{"formula": "an O vacancy near the interface of amorphous HfO2 on monolayer WS2", "case": "6.1 Å into the amorphous HfO2 from interface 1, at a site bonded to 3 Hf", "xc": "HSE06+D3(BJ)", "remark": "one site in one model; shallow levels aren't counted; includes a wider rearrangement of the stack; a lower structure may be missing", "stable charge across the gap of monolayer WS2 [e]": 2}